Calculated properties

At the SCAN level, TiCd (Pm-3m) (remark: doubtful: it includes the strain energy of another functional's geometry) shows a ΔEf of 0.0 eV per atom.